## InAsSe [#55], (100) surface plane
r²SCAN results
valence band maximum below the vacuum level: 5.56 eV

## Be2GeSiP4 [I-4]
r²SCAN results
ρ_calc: 2.95 g cm⁻³
energy relative to competing phases: 0 meV/atom
atomisation energy per atom: 4.11 eV atom⁻¹

## LaIn3 [#221]
r2SCAN+rVV10 results
net magnetization: 0.00 Bohr magnetons per atom

## Mg2ZnTe3 [#9], (33-1) surface plane
r²SCAN results
surface energy γ: 0.36 J/m^2

## Ag2Ga2Te3S [#5]
strained cells' stresses (r2SCAN+rVV10) results
input longitudinal modulus for the AMSET calculation: 72 GPa

## SrCaSi4 [#164]
r2SCAN, from the Fermi surface results
⟨ω_p⟩: 2.89 eV

## Cu2MgSiTe4 [I-4]
r2SCAN+rVV10 results
ρ_calc: 5.22 g cm⁻³
energy relative to competing phases: 39 meV/atom
atomisation energy per atom: 3.40 eV atom⁻¹

## LuPt [#62]
r²SCAN results
atomic volume: 20.7 Å³/atom

## RuAsTe [P21/c]
HSE06 results
calculated E_g^dir: 1.86 eV

## Zr4Os2N [#227]
r²SCAN results
modulus of rigidity: 97 GPa
modulus of elasticity in tension: 252 GPa

## chalcopyrite ZnGeSb2 [I-42d], wavelength: 633, thickness: 10
PBEsol results
remark: only rough, in a semimetal
principal plasma energy ratio ħω_p,mid/ħω_p,max: 0.95

## CsGeTaSe3S2 [#2], no spin
r²SCAN results
ρ_calc: 4.83 g cm⁻³
atomisation energy per atom: 4.19 eV atom⁻¹